r2SCAN on HSE06 geometries run on HfO2 (Pca21), Sc on Hf's site, charge 0, spin 1/2, about C1 symmetry, nucleus: Sc with 7 O at 2.11 to 2.31 Å, part of the defect, 2.16 Å from the atom with the most spin (remark: not checked against measurements; a lower, rearranged state exists; the electron may be partly the host's own) finished: ⁴⁵Sc quadrupolar coupling constant CQ = 8.97 MHz
DD-PBE0 on HSE06 geometries run on 4H-SiC (P63mc), Sc on Si's site next to Si on C's site, 4H polytype, charge 0, spin 1/2, on the quasi-cubic site of C and the quasi-cubic site of Si, about C3v symmetry, nucleus: Sc with 4 C at 2.07 to 2.28 Å and 4 Si at 2.53 to 2.63 Å, part of the defect, 2.53 Å from the atom with the most spin (remark: not checked against measurements) finished: ⁴⁵Sc quadrupolar coupling constant CQ = -28.5 MHz
r2SCAN on HSE06 geometries run on anatase titanium dioxide, scandium substituting for titanium (ScTi), charge 0, spin 1/2, about C2v symmetry, nucleus: Sc with 6 O at 2.03 to 2.24 Å, part of the defect, 2.24 Å from the atom with the most spin (remark: not checked against measurements; a lower, rearranged state exists) finished: ⁴⁵Sc quadrupolar coupling constant CQ = -12.5 MHz
r2SCAN on HSE06 geometries run on aluminum nitride, calcium substituting for aluminum next to scandium substituting for aluminum (CaAl–ScAl), charge +1, spin 1, about Cs symmetry, nucleus: Sc with 4 N at 2.02 to 2.08 Å, part of the defect, 4.7 Å from the atom with the most spin (remark: not checked against measurements) finished: ⁴⁵Sc quadrupolar coupling constant CQ = -13.0 MHz
r2SCAN on HSE06 geometries run on wurtzite GaN (P63mc), Li on Ga's site next to Sc on Ga's site, charge 0, spin 1, about Cs symmetry, nucleus: Sc with 4 N at 2.02 to 2.11 Å, part of the defect, 4.61 Å from the atom with the most spin (remark: not checked against measurements; the sign means little, as η is near 1) finished: ⁴⁵Sc quadrupolar coupling constant CQ = -10.8 MHz
r2SCAN on HSE06 geometries run on magnesium oxide, fluorine substituting for oxygen next to scandium substituting for magnesium (FO–ScMg), charge +1, spin 1/2, about C2v symmetry, nucleus: Sc with 5 O at 2.12 to 2.20 Å and 1 F at 2.26 Å, part of the defect and with the most spin (remark: not checked against measurements; the sign means little, as η is near 1) finished: ⁴⁵Sc quadrupolar coupling constant CQ = -14.4 MHz
hybrid DFT (HSE06) run on α-Al2O3 (R-3c), Sc on Al's site, charge +1, spin 1/2, about C1 symmetry, nucleus: Sc with 6 O at 1.98 to 2.12 Å, part of the defect, 4.29 Å from the atom with the most spin (remark: not checked against measurements) finished: ⁴⁵Sc quadrupolar coupling constant CQ = -18.4 MHz, asymmetry parameter η = 0.40